Computed values

Compound, Symmetry, Method, Remark, Result
Ba6Sc2Al4O15, P2/c, r2SCAN meta-GGA, -, shear modulus of elasticity 63.3 GPa; E-modulus 159 GPa; Poisson's ratio 0.25; D_calc 5.19 g/cm^3; modulus of hydrostatic compression 105 GPa; universal elastic anisotropy index 0.41
Bi4Ca3Sc2, "C2/m, no. 12", r2SCAN+rVV10, -, density of states at the Fermi level 0.11 per eV per atom
CTe2V2, "R-3m, no. 166", r2SCAN+rVV10, -, interband contribution to ε2 at 0.5 eV 48; interband contribution to ε2 at 0.75 eV 36; interband contribution to ε2 at 1 eV 19; interband contribution to ε2 at 1.25 eV 16; interband contribution to ε2 at 1.5 eV 16; interband contribution to ε2 at 2 eV 22
PuS, "R-3m, no. 166", r2SCAN meta-GGA, -, lightness in the CIE L*a*b* color space 75; a* 5; colour coordinate b* 22; C* value in CIELAB color space 23
Bi2F11Fe, "Ibam, no. 72", r2SCAN+U, -, "number of electrons in occupied 6s states per Bi atom 1.4; bismuth 6s band centre (filled states only, Fermi level at zero) -8.06 eV; number of electrons in occupied 6p states per Bi atom 0.9; bismuth 6p band centre (filled states only, Fermi level at zero) -5.00 eV; number of electrons in occupied 3d states per Fe atom 5.5; iron 3d band centre (filled states only, Fermi level at zero) -6.70 eV"
NiRhRu, "C2/m, no. 12", r2SCAN meta-GGA, -, atomic volume 13 Å3/atom
A-site-ordered perovskite Cu3Mn4O12Tm, -, r2SCAN+U, 4f levels left out, net magnetic moment excluding 4f moments 10.00 μB per formula unit; magnetisation excluding the 4f contribution 0.61 T; percent spin polarization at the Fermi level excluding 4f moments 100
B4NdRh4, "P4_2/nmc, no. 137", r2SCAN meta-GGA, -, lightness in the CIE L*a*b* color space 77; a* 2; colour coordinate b* -2; C* value in CIELAB color space 3
ClI3Np, "Cmcm, no. 63", r2SCAN+rVV10, -, electron m* (∥ a) 5.0 m0
Mg2O4Sn, "Pbam, no. 55", r2SCAN meta-GGA, -, minimum Mg–O interatomic distance 2.00 Å; minimum Sn–O interatomic distance 2.06 Å
Ca2Ni3P4Pd, "P-4m2, no. 115", r2SCAN meta-GGA, -, absorption cross section per unit volume of a small sphere in water from 400 to 700 nm 26 μm²/μm³; absorption cross section per unit volume of a small sphere in water from 700 to 1350 nm 5.9 μm²/μm³
AcKTe4, "P4/nbm, no. 125", r2SCAN+rVV10, -, occupied Te 5s band centre relative to the VBM -10.98 eV; number of electrons in occupied 5p states per Te atom 4.4; occupied Te 5p band centre relative to the VBM -2.52 eV